| Formula | Space group | measured | Method | Remark | Formation energy per atom [eV atom⁻¹] |
|---|---|---|---|---|---|
| Zn3CdMgO5 | R3m | - | DFT (LDA) | doubtful: it includes the strain energy of another functional's geometry | -1.69 |
| InAl5P2As4 | Pmm2 | - | DFT (PBEsol) | - | -0.42 |
| Ir3Pb2Se2 | R-3m | - | DFT (r2SCAN) | - | -0.09 |
| Zn4HgAs3 | P4/mmm | - | PET-OMAD-S (machine-learned potential) | - | 0.01 |
| GeSi3O8 | P321 | - | DFT (r2SCAN) | - | -2.68 |
| Ni2Pd3CoSi3 | I-4m2 | - | DFT (LDA) | doubtful: it includes the strain energy of another functional's geometry | -0.17 |
| Ta6BSi2 | P-62m | - | DFT (r2SCAN) | - | -0.48 |
| GeBi2Sb2Se7 | P3m1 | - | vdW-DF-cx | doubtful: it includes the strain energy of another functional's geometry | -0.35 |
| Pt2Co3Re3 | Amm2 | - | DFT (LDA) | doubtful: it includes the strain energy of another functional's geometry | -0.04 |
| MgZn5S3Se3 | Pm | - | DFT (PBE) | - | -0.78 |
| Cd2SbCl | R-3m | - | PET-OMat-S (machine-learned potential) | - | -0.34 |
| Cd2SeTe | P-6m2 | - | revPBE | doubtful: it includes the strain energy of another functional's geometry | -0.36 |
| GeSb2Te4 | I-4m2 | GeSb2Te4 (phase not stated): formation enthalpy -92 kJ/mol | DFT (r2SCAN) | doubtful: it includes the strain energy of another functional's geometry | 0.01 |
| LuIn2Ga | P4/mmm | - | DFT (PBEsol) | - | -0.41 |
| Na2OsO4 | P-62m | - | DFT (PBEsol) | doubtful: it includes the strain energy of another functional's geometry | -1.40 |
| PbGe | P63/mmc | - | PW91 | - | 0.29 |
| Ge2SiN4 | R3m | - | SevenNet-0 (machine-learned potential) | - | -0.28 |
| Ga2SeS | P3m1 | - | PBE+D3(BJ) | - | -0.64 |
| AlGaIn2O6 | R3 | - | PBE+D3 | - | -1.97 |
| Mo4SeTe7 | Pm | - | DFT (LDA) | doubtful: it includes the strain energy of another functional's geometry | -0.31 |
| ZrSnBa2O6 | P4/mmm | - | MACE-MPA-0 (machine-learned potential) | - | -2.86 |
| GaIn2P3 | Imm2 | - | DFT (LDA) | doubtful: it includes the strain energy of another functional's geometry | -0.27 |
| InSn | Pm-3m | - | DFT (PBE) | doubtful: it includes the strain energy of another functional's geometry | 0.05 |
| Nb3Ta2TiN6 | P3m1 | - | DFT (r2SCAN) | - | -1.41 |